{"formula": "TbPrH2Cl4", "sg": "P-6m2, #187", "xc": "r2SCAN+rVV10 shifted to the HSE06 gap", "refractive index at long wavelengths": 1.96, "electronic permittivity": 3.84, "refractive index at 589 nm": 2.00, "birefringence at long wavelengths": 0.138, "birefringence at 589 nm": 0.156, "Abbe number": 31}
{"formula": "Bi2ErO4Cl", "sg": "P4/mmm, #123", "xc": "r2SCAN shifted to the HSE06 gap", "refractive index at long wavelengths": 2.21, "electronic permittivity": 4.91, "refractive index at 589 nm": 2.30, "birefringence at long wavelengths": 0.077, "birefringence at 589 nm": 0.069, "onset of direct absorption at 1 per μm [eV]": 2.93}
{"formula": "Ce2NaN3", "sg": "Immm, #71", "xc": "r2SCAN shifted to the HSE06 gap", "refractive index at long wavelengths": 2.82, "electronic permittivity": 7.93, "refractive index at 589 nm": 3.19, "birefringence at long wavelengths": 0.275, "birefringence at 589 nm": 0.359, "onset of direct absorption at 1 per μm [eV]": 2.54}
{"formula": "MgP2", "sg": "Cmce, #64", "xc": "r2SCAN shifted to the HSE06 gap", "refractive index at long wavelengths": 3.17, "electronic permittivity": 10.1, "refractive index at 589 nm": 3.72, "birefringence at long wavelengths": 0.160, "birefringence at 589 nm": 0.199, "onset of direct absorption at 1 per μm [eV]": 1.86}
{"formula": "ScY2K3S6", "sg": "C2/m, #12", "xc": "r2SCAN+rVV10 shifted to the HSE06 gap", "refractive index at long wavelengths": 2.18, "electronic permittivity": 4.75, "refractive index at 589 nm": 2.29, "birefringence at long wavelengths": 0.107, "birefringence at 589 nm": 0.138, "Abbe number": 14}
{"formula": "GeIrSe", "sg": "P21, #4", "xc": "r2SCAN shifted to the HSE06 gap", "refractive index at long wavelengths": 3.97, "electronic permittivity": 15.7, "refractive index at 589 nm": 4.57, "birefringence at long wavelengths": 0.156, "birefringence at 589 nm": 0.315, "onset of direct absorption at 1 per μm [eV]": 1.55}
{"formula": "BiHgEuK", "sg": "F-43m, #216", "xc": "r2SCAN+rVV10 shifted to the HSE06 gap", "refractive index at long wavelengths": 4.16, "electronic permittivity": 17.3, "refractive index at 589 nm": 6.31, "onset of direct absorption at 1 per μm [eV]": 1.10, "calculated onset above band gap [eV]": 0.15, "onset of direct absorption at 10 per μm [eV]": 1.12}
{"formula": "VHfLa2N5", "sg": "Cmc21, #36", "xc": "r2SCAN shifted to the HSE06 gap", "refractive index at long wavelengths": 2.82, "electronic permittivity": 7.98, "refractive index at 589 nm": 3.12, "birefringence at long wavelengths": 0.171, "birefringence at 589 nm": 0.276, "onset of direct absorption at 1 per μm [eV]": 2.23}
{"formula": "Tl3LiCl6", "sg": "P21/c, #14", "xc": "r2SCAN+rVV10 shifted to the HSE06 gap", "refractive index at long wavelengths": 2.03, "electronic permittivity": 4.14, "refractive index at 589 nm": 2.12, "birefringence at long wavelengths": 0.008, "birefringence at 589 nm": 0.010, "onset of direct absorption at 1 per μm [eV]": 2.87}
{"formula": "Sr4N2S", "sg": "Cmcm, #63", "xc": "r2SCAN shifted to the HSE06 gap", "refractive index at long wavelengths": 2.38, "electronic permittivity": 5.69, "refractive index at 589 nm": 2.80, "birefringence at long wavelengths": 0.134, "birefringence at 589 nm": 0.453, "onset of direct absorption at 1 per μm [eV]": 1.66}
{"formula": "CsGdN4H8", "sg": "Cc, #9", "xc": "r2SCAN shifted to the HSE06 gap", "refractive index at long wavelengths": 1.67, "electronic permittivity": 2.80, "refractive index at 589 nm": 1.70, "birefringence at long wavelengths": 0.032, "birefringence at 589 nm": 0.040, "Abbe number": 31}
{"formula": "Sr3PoSe2", "sg": "P-3m1", "xc": "r2SCAN shifted to the HSE06 gap + SOC", "refractive index at long wavelengths": 2.34, "electronic permittivity": 5.48, "refractive index at 589 nm": 2.59, "birefringence at long wavelengths": 0.009, "birefringence at 589 nm": 0.024, "onset of direct absorption at 1 per μm [eV]": 2.29}
{"formula": "ordered Na0.8Li0.2Br", "sg": "C2/m, #12", "xc": "r2SCAN+rVV10 shifted to the HSE06 gap", "refractive index at long wavelengths": 1.71, "electronic permittivity": 2.94, "refractive index at 589 nm": 1.74, "birefringence at long wavelengths": 0.000, "birefringence at 589 nm": 0.000, "Abbe number": 37}
{"formula": "NpCa2Cs2S6", "sg": "C2/m, #12", "xc": "r2SCAN+rVV10 shifted to the HSE06 gap", "refractive index at long wavelengths": 2.28, "electronic permittivity": 5.19, "refractive index at 589 nm": 2.96, "birefringence at long wavelengths": 0.112, "birefringence at 589 nm": 0.619, "onset of direct absorption at 1 per μm [eV]": 2.02}
{"formula": "CrSb(SeO3)4", "sg": "P21/c", "xc": "r2SCAN+U shifted to the HSE06 gap", "refractive index at long wavelengths": 1.87, "electronic permittivity": 3.52, "refractive index at 589 nm": 1.91, "birefringence at long wavelengths": 0.008, "birefringence at 589 nm": 0.009, "Abbe number": 34}
{"formula": "AuSbOSe", "sg": "P21, #4", "xc": "r2SCAN shifted to the HSE06 gap", "refractive index at long wavelengths": 2.54, "electronic permittivity": 6.47, "refractive index at 589 nm": 2.79, "birefringence at long wavelengths": 0.071, "birefringence at 589 nm": 0.084, "onset of direct absorption at 1 per μm [eV]": 2.58}